At the HSE06 (relaxed in HSE06) level, interstitial H in non-crystalline Ga-Zn oxide of metal ratio Ga:Zn = 5:1 (electron chemical potential at the CBM, ½H2 as the reservoir) (remark: a learned potential made the glass; the activation energy is too high, to judge by measurements) shows a standard deviation over samples of the lowest formation energy plus long-range migration barrier (charge +1) of 0.14 eV.

According to LC-ωPBE-D3(BJ)/SMD//B3LYP-D4 with no outer waters, the aqueous conversion of [Al(C6H16NO3)(OH)(H2O)4]³⁺ (octahedral, singlet, ligand bound by 1 alcohol OH, protonated at alcohol O ×2, amine N and coordinated alcohol O) to [Al(C6H15NO3)(H2O)5]³⁺ (octahedral, singlet, ligand bound by 1 alcohol O, protonated at alcohol O ×2 and amine N) (balanced by liquid water; ligand, in any protonation state: triethanolamine) (remark: not checked against measurements) has a standard Gibbs energy change at 25 °C of 17.3 kJ/mol.

At the DFT-LDA level, Pca2_1 HfO2:(Y,Sc) with 3.12% Y and 3.12% Sc on the cation sublattice and 1.56% charge-compensating V_O on the O sublattice (fully relaxed (zero stress), one Hf30YScO63 SQS realization, single ferroelectric domain, Voigt axes 1 ∥ long lattice vector and 3 ∥ P counted from fluorite) (remark: not checked against measurements) shows a piezoelectric constant d33 of -2.4 pm/V, a piezoelectric constant d31 of -1.1 pm/V, a piezoelectric constant d32 of -1.8 pm/V, a piezoelectric constant d15 of -1.3 pm/V, a piezoelectric constant d24 of 7.8 pm/V and a piezoelectric constant d33,f of a clamped film (along c) of -3.40 pm/V.

At the ωB97M-V//r²SCAN+rVV10 level, AlCl3 adsorbed on β-Si3N4(10-10) with 4.5 NH2 and 4.5 NH per nm² (coverage 0.76 per nm², intact) (remark: not checked against measurements; counts from the monomer, though the vapour can be largely dimers) shows an adsorption energy (negative if bound) of -2.75 eV.